First-principles data

the aqueous cleavage of the Si-N bond of Si(OPO(OH)2)(OH)2-NHSiH3 (a cluster model of nitride in phosphoric acid) by HF2⁻, 3 further explicit waters, etchant at 1 mol/L, associative path by ωB97M-V/SMD//B3LYP-D4 (remark: this method missed its lab check) → free energy of the product complex with respect to the isolated reactants at 25 °C -71.9 kJ/mol
Si-Si scission by HF2⁻(aq) (Si model cluster: SiH2(OH)-Si(SiH3)3), microsolvated by 3 extra waters, 1 mol/L etchant, associative route by r²SCAN-D4/SMD//B3LYP-D4 (remark: this method missed its lab check) → free energy of the product complex with respect to the isolated reactants at 25 °C -85.8 kJ/mol
the aqueous cleavage of the Si-Ge bond of SiH2(OH)-GeH3 (a cluster model of SiGe) by HF2⁻, 3 further explicit waters, etchant at 1 mol/L, associative path by ωB97M-V/SMD//B3LYP-D4 (remark: this method missed its lab check) → free energy of the product complex with respect to the isolated reactants at 25 °C -96.9 kJ/mol
F⁻-assisted hydrolysis of the Si–N bond in the silicon nitride cluster model Si(NHSiH3)2(OH)-NHSiH3 in aqueous solution, microsolvated by 3 extra waters, 1 mol/L etchant, associative route by ωB97M-V/C-PCM//B3LYP-D4 (remark: this method missed its lab check) → free energy of the product complex with respect to the isolated reactants at 25 °C -19.3 kJ/mol